Calculations on an O atom (bonded to 2 In and 2 Ga; to 1 In and 2 Ga without the defect; 2.77 Å from the defect) at interstitial H (charge -1; as H on metal; nearest metals Ga at 1.7 Å, Zn at 1.8 Å, Zn at 2.1 Å, Zn at 3.3 Å and Ga at 3.7 Å) in low-density a-InGaZnO$_4$ model with ρ = 5.53 g·cm⁻³ with HSE06 on r²SCAN geometries (remark: such values missed their lab check; a learned potential made the glass; usually not the lowest form at this charge; includes a lasting rearrangement of the glass; the sign means little, as η is near 1) yield a C_Q(¹⁷O) of 2.95 MHz.